Computed values

chlorinated rutile TiO2(110), with 2.6 terminal Cl and 2.6 bridging Cl per nm², surface Ti atom (bonded to 4 O and Cl, and to F of the adsorbate; 2.6 Å below the adsorbate-free surface's top heavy atom) beside reacted F2 (split into 2 × F (on Ti)), coverage 0.87 per nm² | PBEsol ΔSCF on r2SCAN+rVV10 geometries (remark: its lab check passed, but had no case like this; the substrate's Ti line converged slowly; other products may be lower; less sure, as electrons probably drifted into a level that the hole pulls down; less sure for a transition metal in a compound) | Ti 2p3/2 core-level shift with respect to the substrate line: 0.00 eV